DFT results

When the (010) W3GeSi5 surface (No. 42) (film thickness 20.5 Å) is calculated with optB88-vdW, the density of states N(E) averaged over approximately E_F ± 0.2 eV is 0.374 states/eV per atom.